Formula  Space group  Method  Result
Ta2Fe3Ni  R-3m, No. 166  r²SCAN  lattice parameter a 4.726 Å; unit-cell parameter c 12.07 Å; ρ_calc 12.55 g/cm3; average nearest-neighbor distance ⟨dNN⟩ 2.514 Å; mean nearest-neighbour (NN) distance of iron for a coordination number of 6 2.385 Å
ReAlSi  P4/nmm, No. 129  r²SCAN  lattice parameter a 3.175 Å; unit-cell parameter c 8.040 Å; ρ_calc 9.886 g/cm3; average nearest-neighbor distance ⟨dNN⟩ 2.564 Å